Calculated properties

According to r2SCAN+rVV10, Y dopant on the Hf site at the 180° (010) domain wall in orthorhombic Pca2_1 Hf0.5Zr0.5O2 (with the tetragonal pattern kept and the polar layers in register, cations ordered in planes that alternate along c, at -1% biaxial strain across the polar axis, charge -1, defect at (0, 0, 0) of the non-polar parent's cell, one defect per 53 Å² of wall) (remark: not checked against measurements; uncorrected for its images' field, which can attract the wall) has an abs(E_domain 1 − E_domain 2) of the defect of 0.000 eV.
According to r2SCAN+rVV10, the Ta_Hf/N_O co-doping pair at the 180° DW on (100) of polar orthorhombic HfO2, space group Pca21 (with the tetragonal pattern reversed and the polar layers in register, charge 0, defect at (0, 0, 0) and (0.25, -0.25, 0.25) of the non-polar parent's cell, 3-fold O site, one defect per 51 Å² of wall) (remark: not checked against measurements) has an abs(E_domain 1 − E_domain 2) of the defect of 0.000 eV.
According to r2SCAN on r2SCAN+rVV10 geometries, La in place of Hf paired with a vacancy of O at the 180° domain wall on (100) in polar orthorhombic (Pca21) HfO2 (with the tetragonal pattern reversed and the polar layers in register, charge +1, defect at (0, 0, 0) and (-0.25, -0.25, 0.25) of the non-polar parent's cell, 3-fold O site, one defect per 51 Å² of wall) (remark: not checked against measurements; uncorrected for its images' field, which can attract the wall) has an abs(E_domain 1 − E_domain 2) of the defect of 0.002 eV.
At the PBEsol on r2SCAN+rVV10 geometries level, Y dopant on the Hf site at the 180° (010) domain wall in orthorhombic Pca2_1 HfO2 (with the tetragonal pattern kept and the polar layers in register, at -2% biaxial strain across the polar axis, charge -1, defect at (0, 0, 0) of the non-polar parent's cell, one defect per 52 Å² of wall) (remark: not checked against measurements; uncorrected for its images' field, which can attract the wall) shows an abs(E_domain 1 − E_domain 2) of the defect of 0.000 eV.